DFT results

- Y(SH)3 (#176): r²SCAN + spin-orbit coupling spin splitting of the valence band 0.00 meV, coefficient α of the SOC-induced valence-band spin splitting 0.00 eV Å, conduction-band spin splitting Δc 0.00 meV, CB spin-splitting coefficient α 0.00 eV Å
- Na2LiAsS4 (I-42m): DFT (r2SCAN) electron DOS mass mde 0.66 m0, CB effective density of states at room temperature 1.4e+19 cm⁻³, gap to the next-higher conduction band 2.33 eV, mh* 1.5 m0, m*_DOS,h 2.6 m0, effective density of states for holes at room temperature 1e+20 cm⁻³
- KGaBr4 (R3c): r²SCAN+rVV10 K0 11 GPa
- W2Ru3Ir3 (#6): DFT (r2SCAN) CIELAB lightness L* 82, color coordinate a* -1, color parameter b* -1, chroma in the CIE L*a*b* colour space 2
- MnNi2Zn2 (C2/m): DFT (r2SCAN) energy width ΔE of the hyperbolic window 0.00 eV, average interband ε₂ between 800 and 2500 nm 19
- Cs3CdBr6 (#36): r²SCAN+rVV10 avg. Bader vol. (Cs) 40.5 Å3, avg. Bader vol. (Cd) 19.1 Å3, avg. Bader vol. (Br) 42.4 Å3
- Ti2NiAu (#99): DFT (r2SCAN) (remark: metallic, and in good metals electrons carry most of the heat) electronic thermal conductivity LσT at room temperature (Wiedemann–Franz) 30 W m-1 K-1, Pugh's ductility index (B/G) 2.46, longitudinal wave velocity 5.01 km s⁻¹, transverse elastic wave velocity vt 2.57 km s⁻¹, average acoustic velocity 2.88 km s⁻¹, Debye temp. 347 K, amorphous limit of the lattice thermal conductivity 0.92 W m-1 K-1
- ZnMnN (#8): DFT (r2SCAN) magnetic moment 0.00 μB per atom